Calculated properties

AgAl5 (P3m1) / HISS / density of states within about 0.4 eV of the Fermi energy 0.307 states/eV per atom
tetragonal BBaRh (No. 129), Cu_Rh center, sublattice concentration 1/8 / PBEsol / density of states within about 0.4 eV of the Fermi energy 0.664 states/eV per atom